Simulation summary

With HSE06 hybrid DFT, we obtain for the (100) Ir$_{4}$Ni surface (I4/m, tetragonal) (thickness t = 6.0 Å) a work function φ of 4.9 eV.
With SOGGA, we obtain for the (110) surface of In3Al2P5 (C2/m) (14.1 Å film) a work function φ of 4.8 eV.
With HSE06 hybrid DFT, we obtain for the (001) surface of WMo2O6 (P42/mnm) (8.1 Å film) a work function φ of 3.2 eV.
Calculations on the (110) surface of B2 ErZn (Pm-3m) (7.4 Å film) with GGA-PBEsol yield a work function φ of 3.3 eV.
Calculations on the (11$\bar{2}$0) ScAuIn surface (P$\bar{6}$m2, hexagonal) (thickness t = 7.0 Å) with r²SCAN+SOC yield a work function φ of 4.2 eV.
Calculations on a thin film exposing the (11-20) face of Sc4PdZnGa2 (about 9 Å thick ({110} on the underlying cubic axes), with Al for the outermost Ga) with GGA-PBEsol yield a work function φ of 3.7 eV.
With HSE06 hybrid DFT, we obtain for the (110) Zr$_{4}$PdAu surface (P4/mmm, tetragonal) (thickness t = 4.7 Å) a work function φ of 3.9 eV.
With GGA-PBEsol, we obtain for the (010) surface of Lu2Pt (Pnma) (4.6 Å film) a work function φ of 2.9 eV.
Calculations on the (110) Ru$_{4}$AuAl$_{5}$ surface (P4/mmm, tetragonal) (thickness t = 6.4 Å) with r2SCAN meta-GGA yield a work function φ of 4.8 eV.
With r2SCAN meta-GGA, we obtain for a (100)-oriented slab of LaPtRhGe$_{2}$ (≈8-Å-thick layer with the outermost Pt substituted by Ir, indices in the ordered crystal's lattice basis) a work function φ of 3.9 eV.
Calculations on the (010) surface of La2RuFeSi4 (Amm2) (10.5 Å film) with GGA-PBEsol yield a work function φ of 3.8 eV.
Calculations on the (100) Ta$_{2}$Co$_{2}$Al surface (P4/mbm, tetragonal) (thickness t = 6.8 Å) with AM05 yield a work function φ of 3.7 eV.